1. Pd2AgSe4 (Fd-3m), neutral Ag_{Pd}, 56-atom cell, from the pure elements: MS2 (remark: doubtful: it includes the strain energy of another functional's geometry) energy of formation 1.1 eV
2. CaAuZn3 (I4mm), (100) surface, 6.1 Å film: r2SCAN surface energy 0.9 J/m^2
3. In3AlN2P2 (Cm): r2SCAN computed VBM–CBM gap 0.0 eV
4. VMnIrNi (Pmmm), neutral Mn_{Ir}, 32-atom cell, from the pure elements: N12 (remark: doubtful: it includes the strain energy of another functional's geometry) energy of formation 1.3 eV
5. RbCa2Cl5 (Immm), (100) surface, 8.4 Å film: PBEsol valence band maximum below the vacuum level 6.6 eV
6. ZrTiCu2Si4 (P4mm), neutral Zr vacancy, 32-atom cell, from the pure elements: BLYP (remark: doubtful: it includes the strain energy of another functional's geometry) energy of formation 3.3 eV
7. Ca2HfZrSb4 (P2/m), As_{Sb} (next to 3 Ca, 1 Hf and 2 Zr), 1 in 16: r2SCAN energy of substitution -0.7 eV
8. BaMgRu2O8 (I-4): MACE-MPA-0 (machine-learned potential) formation energy -1.5 eV per atom
9. ordered Ta0.5Nb0.5Mo (Cmm2), (010) surface, 4.6 Å film: rev-vdW-DF2 density of states within about 0.2 eV of the Fermi energy 1.209 states/eV per atom
10. Co4Cu (R-3m), (10-11) surface, 8.5 Å film: r2SCAN density of states within about 0.2 eV of the Fermi energy 0.692 states/eV per atom, spin polarization near the Fermi level -59.22 %, largest local spin magnetic moment μ_spin 2.072 μ_B
11. CaMgAg4 (F-43m), Au_{Mg}, 1 in 4: HSE06 density of states within about 0.4 eV of the Fermi energy 0.362 states/eV per atom
12. V5Ru6Zn (Cmmm), (010) surface, 12.6 Å film: r2SCAN work function 4.9 eV
13. Hf4Se7Te (P3m1), neutral Hf vacancy (site 4 of 4), 36-atom cell: r²SCAN+D3(BJ) average outward movement of the atoms coordinating the defect site -0.087 Å, maximum host-atom displacement 0.198 Å
14. MgIrZn, (110) thin film, about 9 Å thick: PBEsol work function 4.4 eV
15. AgCuS6 (P-1), neutral Ag_{Cu}, 32-atom cell, from the pure elements: HSE06+D3(BJ) (remark: doubtful: it includes the strain energy of another functional's geometry) energy of formation 0.4 eV
16. MgY2Pd3Al4 (P-4m2), neutral Y_{Mg}, 40-atom cell: r2SCAN average outward movement of the atoms coordinating the defect site 0.110 Å, maximum host-atom displacement 0.180 Å
17. ordered BaIn2.5Ga1.5 (P-4m2), neutral V_{Ga} (4-fold site), 30-atom cell: BEEF-vdW density of states within about 0.4 eV of the Fermi energy 0.323 states/eV per atom
18. TaSn2S6 (C2/m): HSE06+D3(BJ) density of states within about 0.2 eV of the Fermi energy 0.145 states/eV per atom
19. CsAcSSe (R3m), (11-20) surface, 4.5 Å film: sX-LDA (remark: doubtful: it includes the strain energy of another functional's geometry) surface energy 0.5 J/m^2
20. Li2HgSiSe4 (I-42m), neutral V_{Li}, 32-atom cell: LDA (remark: doubtful) net magnetic moment of the simulation cell (spin only) 0.003 μ_B, largest local spin magnetic moment μ_spin 0.000 μ_B
21. Co2Pd3Ni3 (Cm), Al_{Pd} (next to 4 Co, 5 Ni and 3 Pd), 1 in 9: r2SCAN density of states within about 0.4 eV of the Fermi energy 0.948 states/eV per atom, spin polarization near the Fermi level -67.24 %, net magnetic moment of the simulation cell (spin only) 20.3 μ_B, largest local spin magnetic moment μ_spin 2.120 μ_B
22. Cd3ZnS2Se2 (Amm2), (010) surface, 10.5 Å film: HSE06 valence band maximum below the vacuum level 5.6 eV
23. Ba2CdP2 (Cmc21): PET-MAD-S 1.6 (machine-learned potential) formation energy -1.1 eV per atom
24. KHgSe, (001) thin film, about 7 Å thick (on the ordered crystal's own axes), with Tl for the outermost K: PBEsol E_vac − E_CBM 3.9 eV